Computed values

HSE06 run on 4H-carborundum (space group P6₃mc), interstitial oxygen atom, 4H polytype, charge +1, spin 1/2, about Cs symmetry, nucleus: C with 4 Si at 1.85 to 1.90 Å, 2.78 Å from the atom with the most spin, mean of 2 alike finished: isotropic ¹³C hyperfine coupling a = 19.1 MHz, axial ¹³C hyperfine coupling b (A∥ = a + 2b) = 3.44 MHz, net spin on the atom (in its Voronoi cell) = 0.030 electrons, net s spin on the atom (in its PAW sphere) = 0.003 electrons, net p spin on the atom (in its PAW sphere) = 0.017 electrons
DD-PBE0 on HSE06 geometries run on C (space group Fd-3m), N on C's site next to a vacancy of C, charge -1, spin 1, about C3v symmetry, nucleus: C with 3 C at 1.49 to 1.50 Å, with the most spin, mean of 3 alike finished: isotropic ¹³C hyperfine coupling a = 131 MHz, axial ¹³C hyperfine coupling b (A∥ = a + 2b) = 27.4 MHz, net spin on the atom (in its Voronoi cell) = 0.514 electrons